Calculated properties

We ran DFT-PBEsol on Ag₃SeF₂ in Immm, #71 and found that its lowest zone-center optical phonon frequency (negative if imaginary) is 15.93 cm⁻¹. When ZnAg₂SiTe₄ in I-42m, #121 is calculated with PET-OMat-S+D3(BJ) (machine-learned potential), the lowest zone-center optical phonon frequency (negative if imaginary) is 35.43 cm⁻¹, the mean phonon thermal conductivity κph at a temperature of 300 K is 0.824 W m⁻¹ K⁻¹, the phonon thermal conductivity perpendicular to the c-axis at room temperature is 0.923 W m⁻¹ K⁻¹, the lattice thermal conductivity parallel to c (300 K) is 0.625 W m⁻¹ K⁻¹ and the Tr(κL)/3 at room temperature with zero isotopic mass variance is 0.830 W m⁻¹ K⁻¹. When Co₃Al₂Ge₂ in Immm, #71 (using the Co₃Ga₂Ge₂ cell parameters) is calculated with PET-OMat-S (machine-learned potential), the lowest zone-center optical phonon frequency (negative if imaginary) is 101.5 cm⁻¹. We ran Stillinger-Weber (force field) on CdSe in R3m, #160 (uniaxial ε_[1-100] = -3%, ε⊥ = 0) and found that its lowest zone-center optical phonon frequency (negative if imaginary) is 41.05 cm⁻¹. When Cs4H4TeS3 in Cm is calculated with DFT-PBEsol, the lowest zone-center optical phonon frequency (negative if imaginary) is 21.19 cm⁻¹, the mean clamped-ion dielectric constant is 4.366 and the isotropically averaged refractive index n(λ → ∞) is 2.090. When ZnHfN₂ in I-42d, #122 is calculated with PET-OMat-S (machine-learned potential), the lowest zone-center optical phonon frequency (negative if imaginary) is 128.7 cm⁻¹, the mean phonon thermal conductivity κph at a temperature of 300 K is 17.23 W m⁻¹ K⁻¹, the phonon thermal conductivity perpendicular to the c-axis at room temperature is 16.46 W m⁻¹ K⁻¹, the lattice thermal conductivity parallel to c (300 K) is 18.76 W m⁻¹ K⁻¹ and the Tr(κL)/3 at room temperature with zero isotopic mass variance is 18.05 W m⁻¹ K⁻¹. We ran SevenNet-l3i5 (machine-learned potential) on NaTl₂AlF₆ in Fm-3m, #225 and found that its lowest zone-center optical phonon frequency (negative if imaginary) is 47.53 cm⁻¹. When Cd3In2GaAs3S3 in Cm is calculated with MACE-MPA-0 (machine-learned potential), the lowest zone-center optical phonon frequency (negative if imaginary) is 46.02 cm⁻¹.